Ir(cod)Cp adsorbed on Ir(211) precovered with 7.7 O per nm² (1.82 nm² cell, cod: 1,5-cyclooctadiene) was studied in r²SCAN+rVV10//rev-vdW-DF2 (remark: the same calculation in rev-vdW-DF2 missed its lab check on clean surfaces; it binds differently on the clean surface), where its ΔE_ads relative to the clean surface (positive = weaker adsorption) equals 2.24 eV.

O₂ adsorbate on Rh(111) predosed with 1.3 hfac per square nanometre (1.57 nm² cell, hfac: hexafluoroacetylacetonate) was studied in RPBE//rev-vdW-DF2 (remark: the same calculation in rev-vdW-DF2 missed its lab check on clean surfaces; an adsorbed state may be short-lived; the clean surface's cell may differ in width), where its ΔE_ads relative to the clean surface (positive = weaker adsorption) equals 0.06 eV.

SiHI₂ on Si-terminated Mo₃Si(110) with 3.7 preadsorbed N(CH₃)₂ per nm² (1.35 nm² cell) was studied in RPBE//rev-vdW-DF2 (remark: the same calculation in rev-vdW-DF2 missed its lab check on clean surfaces; the layer rearranges into a higher form than its reference, and a lower one may exist; an adsorbed state may be short-lived; the search may have missed a lower arrangement of the layer), where its ΔE_ads relative to the clean surface (positive = weaker adsorption) equals 1.23 eV.

(CH₃)₂NNH₂ on Ru(0001) precovered with C8H12 (1,5-cyclooctadiene) at 1.3 per nm² (1.59 nm² cell, cod: 1,5-cyclooctadiene) was studied in RPBE//rev-vdW-DF2 (remark: the same calculation in rev-vdW-DF2 missed its lab check on clean surfaces; the clean surface's cell may differ in width), where its ΔE_ads relative to the clean surface (positive = weaker adsorption) equals 0.44 eV.

Within optB88-vdW//rev-vdW-DF2, a chemisorbed H atom on acac-modified Mo(321) (ligand density 2.4 nm⁻²) (1.67 nm² cell, acac: acetylacetonate) (remark: the same calculation in rev-vdW-DF2 missed its lab check on clean surfaces; the clean surface's cell may differ in width) is found to have a ΔE_ads relative to the clean surface (positive = weaker adsorption) of 0.02 eV.